Simulation summary

1. Pb2BaBrF5 [P4/nmm]: r²SCAN shifted to the HSE06 gap refractive index at 589 nm (across c) 1.95, refractive index at 589 nm (along c) 1.91
2. MnGe2I6 [P-31m]: r²SCAN+U+rVV10 shifted to the HSE06 gap refractive index at 589 nm (across c) 2.90, refractive index at 589 nm (along c) 2.71